DFT results

monoclinic NiPd2IrSi4 [Pm, monoclinic] by MACE-MPA-0 (machine-learned potential) => modulus of rigidity (Hill average) 70.13 GPa, Young's modulus (Voigt–Reuss–Hill average) 183.9 GPa
trigonal ZnPb2I6 [P3m1, trigonal] by SevenNet-l3i5+D3(BJ) (machine-learned potential) => modulus of rigidity (Hill average) 3.77 GPa, Young's modulus (Voigt–Reuss–Hill average) 10.50 GPa, C11 26.33 GPa, C12 21.28 GPa, C13 8.55 GPa, C33 22.53 GPa
trigonal ordered In0.5Ga0.5As [P3m1, trigonal] by DFT-PBE (remark: doubtful) => modulus of rigidity (Hill average) 27.46 GPa, Young's modulus (Voigt–Reuss–Hill average) 69.72 GPa, C11 85.81 GPa, C12 37.40 GPa, C13 23.37 GPa, C33 115.0 GPa
Hf2ZrMoN4 [P-6m2], P-6m2 order with 14% unlike pairs by PET-OMAD-S (machine-learned potential) => modulus of rigidity (Hill average) 128.3 GPa, Young's modulus (Voigt–Reuss–Hill average) 329.7 GPa, highest phonon frequency at q = 0 for the cell used in the calculation 510.6 1/cm, configurational energy (P3m1 ordering taken as zero) -0.410 meV/atom, νH 0.285, isotropic aggregate VP 6.240 km/s
tetragonal SnMg2SiP4 [I-4, tetragonal] by SevenNet-0 (machine-learned potential) => modulus of rigidity (Hill average) 25.30 GPa, Young's modulus (Voigt–Reuss–Hill average) 67.12 GPa, C11 93.77 GPa, C12 54.37 GPa, C13 51.10 GPa, C33 81.71 GPa
Si-II by PET-OMAD-S (machine-learned potential) => modulus of rigidity (Hill average) 46.27 GPa, Young's modulus (Voigt–Reuss–Hill average) 122.0 GPa, energy relative to the C2/m phase 110.0 meV/atom, νH 0.318, isotropic aggregate VP 7.476 km/s, polycrystalline transverse sound velocity 3.864 km/s [experiment: Si (Fd-3m): shear modulus = 68.1 GPa (isotropic-solid value), Young's modulus = 162 GPa, Poisson's ratio = 0.27 (single crystal, in (100) plane), longitudinal speed of sound = 9 km/s (anisotropic); Si (cubic, Fd-3m): transverse speed of sound = 5.3 km/s]
orthorhombic B4N3P [Amm2, orthorhombic] by GFN1-xTB (tight binding) => modulus of rigidity (Hill average) 231.9 GPa, Young's modulus (Voigt–Reuss–Hill average) 548.2 GPa, νH 0.182, hardness (Vickers, empirical estimate) 35.02 GPa, isotropic aggregate VP 13.57 km/s, polycrystalline transverse sound velocity 8.461 km/s
cubic ordered InSb0.75P0.25 [P-43m, cubic] by AM05 => modulus of rigidity (Hill average) 23.20 GPa, Young's modulus (Voigt–Reuss–Hill average) 59.42 GPa, C11 66.30 GPa, C12 34.56 GPa, C44 29.93 GPa, νH 0.281
tetragonal Sn3Nb5 [I4/mcm, tetragonal] by PET-OMAD-S (machine-learned potential) => modulus of rigidity (Hill average) 80.48 GPa, Young's modulus (Voigt–Reuss–Hill average) 206.1 GPa, C11 298.7 GPa, C12 119.2 GPa, C13 89.92 GPa, C33 231.5 GPa
cubic NiFe3 [Pm-3m, cubic], fixed Fe3Pt cell by MACE-MPA-0 (machine-learned potential) => modulus of rigidity (Hill average) 23.87 GPa, Young's modulus (Voigt–Reuss–Hill average) 66.56 GPa, C11 109.0 GPa, C12 102.8 GPa, C44 65.46 GPa, νH 0.394
tetragonal AlRuLa2O6 [P4/mmm, tetragonal] by PET-OMat-S (machine-learned potential) => modulus of rigidity (Hill average) 71.52 GPa, Young's modulus (Voigt–Reuss–Hill average) 190.6 GPa, C11 276.7 GPa, C12 170.5 GPa, C13 107.2 GPa, C33 385.8 GPa
tetragonal TiCdO2S [P4/mmm, tetragonal] by SevenNet-0 (machine-learned potential) => modulus of rigidity (Hill average) 73.97 GPa, Young's modulus (Voigt–Reuss–Hill average) 189.9 GPa, C11 394.4 GPa, C12 110.3 GPa, C13 53.03 GPa, C33 192.5 GPa
tetragonal Ga2Ru2Th [I4/mmm, tetragonal] by PET-OMat-S (machine-learned potential) => modulus of rigidity (Hill average) 29.02 GPa, Young's modulus (Voigt–Reuss–Hill average) 81.33 GPa, C11 181.8 GPa, C12 138.1 GPa, C13 95.44 GPa, C33 213.1 GPa
YSc2N3 [P-3m1] by PET-OMAD-S (machine-learned potential) => modulus of rigidity (Hill average) 145.6 GPa, Young's modulus (Voigt–Reuss–Hill average) 346.8 GPa, C11 376.0 GPa, C12 94.66 GPa, C13 87.74 GPa, C33 388.9 GPa
rhombohedral ScLiTe2 [R-3m, rhombohedral] by PET-OMat-S (machine-learned potential) => modulus of rigidity (Hill average) 21.95 GPa, Young's modulus (Voigt–Reuss–Hill average) 54.46 GPa, C11 73.84 GPa, C12 19.93 GPa, C13 18.84 GPa, C33 54.97 GPa
trigonal InLiSeTe [P3m1, trigonal] by MACE-MPA-0 (machine-learned potential) => modulus of rigidity (Hill average) 12.84 GPa, Young's modulus (Voigt–Reuss–Hill average) 33.99 GPa, C11 62.71 GPa, C12 36.47 GPa, C13 12.46 GPa, C33 49.77 GPa